Computed values

Task: estimate the DFT-HSE06 result for BeGeP2 (I-42d, no. 122).
Answer: theoretical E_gap 1.59 eV

Q: What does HSEsol give for Bi7NbSi8O28 (P1, no. 1)?
A: The theoretical E_gap is 1.82 eV.

Task: estimate the DFT-r2SCAN result for Cu2ZnO4 (I41/amd, no. 141).
Answer: theoretical E_gap 0.66 eV

Q: What does DFT-r2SCAN give for Al31TaO48 (R3, no. 146)?
A: The theoretical E_gap is 0.82 eV.

Task: estimate the DD-r2SCANH with spin-orbit coupling result for Ga2GeSe (I-42d).
Answer: theoretical E_gap 1.11 eV

Task: estimate the DFT-r2SCAN result for NaCeS2 (R-3m, no. 166).
Answer: theoretical E_gap 0.84 eV

Task: estimate the r2SCANh result for Gd2Mo2O7 (Fd-3m, no. 227).
Answer: theoretical E_gap 0.44 eV

Q: What does DFT-r2SCAN give for Mg2PtGe2 (C2/m, no. 12)?
A: The theoretical E_gap is 0.00 eV.

Task: estimate the DFT-HSE06 result for Sr5Sn2P6 (Pbam, no. 55).
Answer: theoretical E_gap 1.01 eV

Task: estimate the r2SCAN+rVV10 result for Ta2TeSe2 (P21/m, no. 11).
Answer: theoretical E_gap 0.00 eV

Q: What does DFT-r2SCAN give for BaLu2O4 (Pnma, no. 62)?
A: The theoretical E_gap is 3.54 eV.

Q: What does DFT-HSE06 give for Cu24FeSn4W3S32 (I-42m)?
A: The theoretical E_gap is 0.00 eV.